| Compound | Space group | System | Theory | Remark | Result |
|---|---|---|---|---|---|
| GaN(0001), 3/4 OH- and 1/4 H2O-terminated at the surface Ga atoms | - | reaction O-H* + ZnEt2 → O-ZnEt* + C2H6 (first ligand exchange), in-plane supercell area 1.05 nm² | ωB97M-V//r2SCAN+rVV10 | r2SCAN+rVV10 missed its lab check on barriers; a higher saddle may lie on the way; other bonds change too; the polar slab has an unscreened field; the saddle covers only a later part of the step | barrier height with respect to the start of the path 0.05 eV; transition-state energy relative to the separated reactants -2.49 eV; ΔE‡_overall, largest rise from any state to a subsequent one, desorption step included 0.25 eV |
| a-GaZnO (Ga:Zn = 5:1) | - | O atom (bonded to 2 Ga and 1 Zn; 2.30 Å from the defect) at interstitial H (charge -1; as H on metal; nearest metals Ga at 1.5 Å, Zn at 2.1 Å, Ga at 2.5 Å, Ga at 2.8 Å and Ga at 2.9 Å) | r²SCAN | not checked against measurements; a learned potential made the glass; usually not the lowest form at this charge; without the cell's charged background, about 0.2 eV higher per unit of positive charge; with the core hole its sign may differ | initial-state O 1s core-level binding energy shift relative to the O average in the defect-free film -0.55 eV; defect-induced initial-state shift in the O 1s binding energy of the same atom -0.04 eV |
| rutile germanium dioxide | - | Mo_Ge, total magnetic moment 0 μB for q = +2 and 1 μB for q = +1 | HISS | such values missed their lab check | reorganisation energy λ for q = +2, starting at the q = +1 equilibrium geometry 0.97 eV; electron–phonon coupling strength (Huang–Rhys factor) in charge state +2, from the geometry of charge state +1 23; effective phonon energy ħΩ in charge state +2, along the +2/+1 configuration coordinate 33 meV; reorganisation energy λ for q = +1, starting at the q = +2 equilibrium geometry 1.22 eV; electron–phonon coupling strength (Huang–Rhys factor) in charge state +1, from the geometry of charge state +2 29; effective phonon energy ħΩ in charge state +1, along the +2/+1 configuration coordinate 35 meV |
| a single Ni adatom on Rh(111) under 1.5% of biaxial tension | - | - | r2SCAN+rVV10 | not checked against measurements; the slab's magnetism may be an artefact | surface migration energy by the hopping mechanism, easiest direction 0.208 eV |
| Ca+Nb co-substituted GaN in the zinc blende structure (cation site fractions: Ca 33.3%, Nb 16.7%) | - | 0 GPa, Ga24Ca16Nb8N48 quasirandom supercell, single configuration | r²SCAN | not checked against measurements | lattice parameter a 4.807 Å |
| TiSi2(131) surface step SiBrI3(ad) → SiI3(ad) + Br(ad) (Strukturbericht C54, Si/Ti-terminated, cell edges a < b < c) | - | - | optB88-vdW//rev-vdW-DF2 | the same calculation in rev-vdW-DF2 missed its lab check; it probably has a faster way to split; only an estimate, as no saddle converged; a reactant or product has no intact minimum | saddle-point energy with respect to the gaseous reactant -2.87 eV |
| monoclinic ZrO2 | P21/c | Ge on Zr's site next to N on O's site, charge 0, spin 1/2, on the O site with 3 Zr at a mean 2.09 Å, about C1 symmetry, nucleus: Ge with 5 O at 1.86 to 2.07 Å and 1 N at 1.93 Å, part of the defect, 1.93 Å from the atom with the most spin | DD-PBE0 on HSE06 geometries | this charge is never the stable one | ⁷³Ge quadrupolar coupling constant 15.1 MHz; site spin magnetisation (Voronoi-cell integration) -0.006 electrons |
| hydrogen-covered (111) surface of silicon | - | reaction SnCl2(g) + H* → SnHCl2* (insertion in a surface bond) at a surface Si atom, A_cell = 1.15 nm² | transition-state theory on HSE06-D3(BJ)//r2SCAN+rVV10 | not checked against measurements | log10(r/s⁻¹) per free site from the gas at 1 Torr and 400 °C -5.2; log10(r/s⁻¹) per free site from the gas at 1 Torr and 600 °C -3.6; log10(r/s⁻¹) per free site from the gas at 1 Torr and 800 °C -2.6; log10(r/s⁻¹) per free site from the gas at 1 Torr and 1000 °C -1.9; lg(k/s⁻¹) for passage over the barrier from the adsorbed state at 400 °C 1.4; lg(k/s⁻¹) for passage over the barrier from the adsorbed state at 600 °C 3.9 |
| gas-phase formation of ZrHF3 and SiF(CH3)3 from ZrF4 and SiH(CH3)3 via ligand exchange | - | - | r2SCAN-D4//ωB97X-D3(BJ) | not checked against measurements | ΔrH(298 K) 70.4 kJ/mol |
| gaseous SiCl2(NMe2) | - | name: dichloro(dimethylamido)silicon | G0W0@ωB97X-D3(BJ)//ωB97X-D3(BJ) | not checked against measurements | IE of occupied level 1, numbered from the top with degenerate levels merged 8.1 eV; IE of occupied level 2, numbered from the top with degenerate levels merged 9.5 eV; IE of occupied level 3, numbered from the top with degenerate levels merged 10.2 eV; IE of occupied level 4, numbered from the top with degenerate levels merged 11.7 eV; IE of occupied level 5, numbered from the top with degenerate levels merged 12.0 eV; IE of occupied level 6, numbered from the top with degenerate levels merged 12.3 eV |
| polar o-phase (Pca21) Hf0.5Zr0.5O2 (111) layer between two grounded Rh (111) contacts | - | 6 cation planes thick, ordered alloy, fcc Rh strained to fit the film, abrupt single-domain model, polarization counted from cubic fluorite, with 1/2 O added for each outermost cation at its top interface, polarized toward the top interface | r2SCAN+rVV10 | the same calculation in HSE06 missed its lab check | electron barrier height for polarization directed away from the interface 2.20 eV; Φn (P pointing toward the interface) 2.84 eV; φBp at the interface where P points from the electrode into the film 2.40 eV; hole injection barrier at the electrode to which the polarization points 1.76 eV |
| dissociation of adsorbed Si3H8 into SiH3SiHSiH3* and H* on Si-terminated CoSi2(111) bearing 3.6 CO per nm² | - | slab cell with a surface area of 1.12 nm² | optB88-vdW//rev-vdW-DF2 | the same calculation in rev-vdW-DF2 missed its lab check on clean surfaces' barriers; an adsorbed state may be short-lived | reverse activation energy relative to the separately adsorbed products 1.10 eV |